DFT results

- Ga3PtY4 (Pmm2): r²SCAN mean Bader charge (Y) 1.62 e, mean Bader charge (Pt) -2.18 e, mean Bader charge (Ga) -1.43 e
- Au3Sb2 (P-3m1): r²SCAN mean Bader charge (Au) -0.42 e, mean Bader charge (Sb) 0.63 e
- CuPd3Ba4 (Pmm2): r²SCAN mean Bader charge (Ba) 1.12 e, mean Bader charge (Pd) -1.23 e, mean Bader charge (Cu) -0.80 e
- Ti3PO (Cmcm): r²SCAN mean Bader charge (Ti) 1.18 e, mean Bader charge (P) -2.07 e, mean Bader charge (O) -1.48 e
- BiIr4La2Sb3 (P-4m2): r²SCAN mean Bader charge (La) 1.63 e, mean Bader charge (Ir) -1.13 e, mean Bader charge (Bi) 0.38 e, mean Bader charge (Sb) 0.30 e
- V6SrO11 (P21/m): r2SCAN+U mean Bader charge (Sr) 1.66 e, mean Bader charge (V) 2.03 e, mean Bader charge (O) -1.26 e
- Ga4Ti3Hf (Pmma): r²SCAN mean Bader charge (Hf) 0.87 e, mean Bader charge (Ti) 0.96 e, mean Bader charge (Ga) -0.94 e
- Ni5HoGe3 (Pnma): r²SCAN mean Bader charge (Ho) 1.64 e, mean Bader charge (Ni) -0.20 e, mean Bader charge (Ge) -0.21 e
- ScSr2LiB4O10 (P21/c): r²SCAN mean Bader charge (Li) 0.91 e, mean Bader charge (Sr) 1.67 e, mean Bader charge (Sc) 2.17 e, mean Bader charge (B) 2.41 e, mean Bader charge (O) -1.61 e
- Ga3NbSc2 (Cmmm): r²SCAN mean Bader charge (Sc) 1.35 e, mean Bader charge (Nb) 0.33 e, mean Bader charge (Ga) -1.01 e
- LaAs2 (Cmce): r2SCAN+rVV10 mean Bader charge (La) 1.60 e, mean Bader charge (As) -0.80 e
- Ca2MgPtO6 (C2/m): r²SCAN mean Bader charge (Ca) 1.62 e, mean Bader charge (Mg) 1.76 e, mean Bader charge (Pt) 1.97 e, mean Bader charge (O) -1.16 e
- Tm2Ni3B6 (Cmmm): r²SCAN mean Bader charge (Tm) 1.77 e, mean Bader charge (Ni) -0.14 e, mean Bader charge (B) -0.52 e
- inverse Heusler Mn2RhGa (F-43m): r²SCAN mean Bader charge (Mn) 0.51 e, mean Bader charge (Rh) -1.08 e, mean Bader charge (Ga) 0.06 e
- BeZnTe2 (Pna21): r2SCAN+rVV10 mean Bader charge (Zn) 0.59 e, mean Bader charge (Be) 1.55 e, mean Bader charge (Te) -1.07 e
- Cu2IrMg3Y3 (P-62m): r²SCAN mean Bader charge (Y) 1.53 e, mean Bader charge (Mg) 1.36 e, mean Bader charge (Ir) -3.96 e, mean Bader charge (Cu) -2.36 e